Within DFT-PBE, bcc tungsten (110) (13.5-Å-thick slab) is found to have a density of electronic states g(E) within roughly 0.2 eV on either side of the Fermi level of 0.615 states/eV per atom. Within DFT-PBE, Ti3CN2 (#139) is found to have a density of electronic states g(E) within roughly 0.2 eV on either side of the Fermi level of 0.344 states/eV per atom.